Task: estimate the BEEF-vdW on rev-vdW-DF2 geometries result for an ordered monolayer of the phosphonic acid C4H11O3P (R-PO(OH)2 → RPO3H* + ½ H2, R = butyl) on clean silver (111) surface (3.97 × 10¹⁴ molecules/cm², 2 per cell) (remark: this kind of calculation missed its lab check; such changes were mostly too negative).
Answer: change in work function on coating -0.39 eV

Q: What does r²SCAN+rVV10 give for the band of the antisymmetric deformation of CH3 bonded to N (4 modes per cell) at the reacting site before the step O-H* + O-SiMe2(NMe2)* → (O)2SiMe2* + HNMe2 (earlier: SiMe2(NMe2)2 binds at O-H and loses NMe2 as HNMe2) on a-SiO$_{2}$ surface at a coverage of 4.1 OH/nm² (computational cell 1.5 nm² in area) (remark: such values missed their lab check in r2SCAN+rVV10; one small patch, and a learned potential made the glass)?
A: The harmonic wavenumber (intensity-weighted mean) is 1494 cm-1 and the harmonic wavenumber with D in place of H is 1072 cm-1.